Calculations on the etch step NF3(g) → F (on 1 W) + NF2 (on 1 O) (NF3 breaking its N-F bond) on bare monoclinic WO3(001) (1.08 nm² cell) with HSE06-D3(BJ)//r²SCAN+rVV10 (remark: not checked against measurements) yield a reactant adsorption energy before reaction (negative means binding) of -0.35 eV and a reaction energy from the separated reactants to the product of -0.25 eV. With DFT-r2SCAN, we obtain for C on O's site next to Sc on Hf's site in HfZrO4 (space group Pc) (polar orthorhombic phase, Hf and Zr in alternate (001) planes, charge -1, on the O site with 2 Hf at 2.04 to 2.13 Å and 1 Zr at 2.17 Å) (remark: such values missed their lab check) an O 1s XPS binding energy shift from the pristine host (initial-state approximation, one atom 3.5 Å away from the defect center) of -0.28 eV, an O 1s XPS binding energy shift from the pristine host (initial-state approximation, one atom 3.6 Å away from the defect center) of -0.10 eV, an O 1s XPS binding energy shift from the pristine host (initial-state approximation, one atom 3.8 Å away from the defect center) of 0.14 eV, an O 1s XPS binding energy shift from the pristine host (initial-state approximation, one atom 4.1 Å away from the defect center) of -0.26 eV and an O 1s XPS binding energy shift from the pristine host (initial-state approximation, one atom 5.1 Å away from the defect center) of -0.40 eV. With DFT-HSE06, we obtain for interstitial fluorine in amorphous indium gallium zinc oxide (In:Ga:Zn = 5:1:3) (mean over sites) (remark: a learned potential made the glass; not checked against measurements; a lower hop is often missed; one hop doesn't show how mobile it is) a minimum single-hop activation energy for F migration, q = -1 of 0.96 eV. Calculations on the recoil ejection of Si(OH)2 from the surface of bare α-quartz SiO2(0001) surface, its dangling bonds closed by Si–O–Si bridges, with HF added (4.9 per nm²) (kick along the outward normal to the group Si(OH)2 as a whole, which has 2 Si-O bonds to the surface and whose Si lies 1.32 Å below the highest atom, 1.44 nm² cell at 0 K, one trajectory after a recoil of 19.47 eV, the departing fragment being the kicked atoms with any ligands that hung on them, less any that have broken away) with r²SCAN molecular dynamics yield a surface-normal kinetic energy of the escaping fragment at 110.17 fs of 0.59 eV, a surface-normal kinetic energy of the escaping fragment at 140.72 fs of 0.37 eV and a surface-normal kinetic energy of the escaping fragment at 176.39 fs of 0.86 eV. With DFT-HSE06, we obtain for the Al(B)–C(B) center in h-BN (at the measured lattice, charge 0, spin 1/2, about C1 symmetry, nucleus: B with 3 N at 1.42 to 1.48 Å, 2.49 Å from the atom with the most spin) (remark: in a test radical the isotropic part was over 25% off the all-electron value) a smallest-magnitude principal value of the ¹¹B hyperfine tensor of 1.47 MHz, a principal ¹¹B hyperfine coupling constant with the second-largest absolute value of 3.56 MHz, a principal ¹¹B hyperfine coupling constant with the largest absolute value of 13.0 MHz and a core spin-polarisation contribution to the ¹¹B Fermi contact term of -5.49 MHz. Calculations on Ge on Si's site near the interface of SiO2 on Si0.75Ge0.25(001) strained to Si (5.8 Å into the amorphous SiO2 from interface 1, at a site bonded to 4 O, Fermi level at the VBM of Si0.75Ge0.25, against Ge and Si) with HISS (remark: one site in one model; not checked against measurements) yield a formation energy for a defect charge of 0 of 3.90 eV. Calculations on the reaction SiH2Br* → SiHBr* + H* on Sc/Si-terminated ScSi(010) (axes c < a < b) with harmonic transition-state theory on RPBE//rev-vdW-DF2 (remark: a bond is so stretched that an adsorbate may be little more than its pieces; the saddle has no imaginary mode on a rigid slab) yield a log10 k_fwd (s⁻¹) at 200 °C of 6.4, a log10 k_fwd (s⁻¹) at 300 °C of 7.4 and a log10 k_fwd (s⁻¹) at 400 °C of 8.1. Calculations on the point defect F(O) in cubic Y2O3 (space group Ia-3, cubic) (net spin 0 μB at charge +1 and 1 μB at charge 0) with HISS (remark: such values missed their lab check) yield a reorganization energy in charge state +1, from the optimized geometry of charge state 0 of 1.47 eV, a Huang–Rhys factor S for relaxation in charge state +1 from the geometry of charge state 0 of 39, an effective phonon frequency ħΩ for charge state +1 in the +1/0 configuration coordinate diagram of 34 meV and an effective phonon frequency ħΩ for charge state 0 in the +1/0 configuration coordinate diagram of 34 meV.